| Crystal | System | Functional | Remark | Result |
|---|---|---|---|---|
| non-crystalline InGaZnO₄ | O atom (bonded to 3 In and 1 Ga; to 2 In and 1 Ga without the defect; 3.05 Å from the defect) at an O vacancy holding one H (charge -1; as H on metal; the missing O was bonded to 3 In; nearest metals In at 1.9 Å, In at 2.0 Å, In at 2.2 Å, Zn at 3.0 Å and In at 3.1 Å) | r2SCAN meta-GGA | such values missed their lab check; a learned potential made the glass; it may ionize in a larger cell; metals trap two of the electrons, and in HSE06 such forms are almost never as stable as charge +1 | ¹⁷O C_Q 2.55 MHz; η (EFG) 0.80 |
| amorphous In-Ga-Zn-O (In:Ga:Zn = 2:1:1) | O atom (bonded to 3 In and 1 Ga; 3.28 Å from the defect) at an O vacancy (charge 0; the missing O was bonded to 1 In, 1 Ga and 1 Zn; nearest metals Zn at 1.5 Å, Ga at 1.7 Å, In at 2.1 Å, Ga at 2.9 Å and Zn at 3.5 Å) | HSE06 on r2SCAN geometries | such values missed their lab check; a learned potential made the glass | ¹⁷O C_Q -2.39 MHz |